| crystal | case | method | remark | result |
|---|---|---|---|---|
| reaction Rh(cod)(Cp)* → Rh(Cp)* + cod* on Rh(211) precovered with 1.1 (Cp) per nm² | 1.78 nm² cell, cod: 1,5-cyclooctadiene | rev-vdW-DF2 | this method missed its lab check on clean surfaces' barriers; an adsorbate's ring lies on the surface, and has nearly left its metal; DFT didn't follow the whole path | forward barrier Ea,fwd, referenced to the adsorbed reactant 0.63 eV |
| reaction Ru(EtCp)(dmpd)* → Ru(CH3C(CH)CHC(CH2)CH3)(EtCp)* + H* on Ru(10-15) precovered with 1.2 (EtCp) per nm² | 1.69 nm² cell, dmpd: 2,4-dimethylpentadienyl | RPBE//rev-vdW-DF2 | - | forward barrier Ea,fwd, referenced to the adsorbed reactant 0.33 eV; transition-state energy referenced to the vapour-phase reactant -0.38 eV; change in transition-state energy from the clean surface, with both energies relative to the gas 0.79 eV |
| N2H4(ads) → NH2NH(ads) + H(ads) on Ir(111) at a Cl precoverage of 7.8 nm⁻² | lateral cell area: 1.03 nm² | RPBE//rev-vdW-DF2 | the layer rearranges into a higher form than its reference, and a lower one may exist; the barrier may be too high, as the path starts above the reactants' lowest state; the search may have missed a lower arrangement of the layer | forward barrier Ea,fwd, referenced to the adsorbed reactant 1.76 eV |
| reaction MoO2(acac)2* → MoO2(acac)* + acac* on Mo(110) precovered with 14.3 Al per nm² | 1.75 nm² cell, acac: acetylacetonate | r2SCAN+rVV10//rev-vdW-DF2 | the same calculation in rev-vdW-DF2 missed its lab check on clean surfaces' barriers; the barrier may be too high, as the path starts above the reactants' lowest state; a lower path, on which other bonds change too, may exist; only an estimate, as no saddle converged; further bonds break past the saddle | forward barrier Ea,fwd, referenced to the adsorbed reactant 1.84 eV; transition-state energy referenced to the vapour-phase reactant -4.16 eV; change in transition-state energy from the clean surface, with both energies relative to the gas 2.41 eV |